Simulation summary

Compound & Symmetry & Method & Result \\
\hline
monoclinic Ce5AmP6 & C2/m & r2SCAN+rVV10 & abs(m_spin) on Ce (SOC) 0.76 μ_B; abs(m_spin) on Am (SOC) 5.90 μ_B \\
orthorhombic Fe2CoAl2B2 & Cmmm & r²SCAN & free-carrier plasma frequency 2.93 eV; r.m.s. Fermi speed 3.45 ×10⁵ m/s; ρλ 20.9 ×10⁻¹⁶ Ω m²; min. plasma freq. 2.36 eV; maximum Drude plasma frequency 3.72 eV; ρλ product along the best axis 13.1 ×10⁻¹⁶ Ω m² \\